DFT results

At the PET-OMat-S (machine-learned potential) level, Ag5In4Sn intermetallic (space group Cm) (remark: doubtful: it relaxed to a cell whose proportions differ from the given one's by over 8%) shows a lowest optical phonon at the zone centre (negative if imaginary) of 26.74 cm⁻¹. According to DFT-LDA, ZrMoS4 (space group P-6m2) (-2.4% biaxial strain in the (0001) plane) has a lowest optical phonon at the zone centre (negative if imaginary) of 26.01 cm⁻¹.